{"compound": "Mn2FeNi9", "space_group": "P-3m1", "system": "transition: Curie", "method": "r2SCAN linear response", "mean-field Curie temperature from linear-response theory [K]": 1972, "linear-response Curie–Weiss temperature Θ_CW [K]": 1971, "linear-response magnon bandwidth W [meV]": 257}
{"compound": "LuFe2CrO6", "space_group": "P1", "system": "transition: Curie", "method": "r2SCAN linear response", "mean-field Curie temperature from linear-response theory [K]": 1118}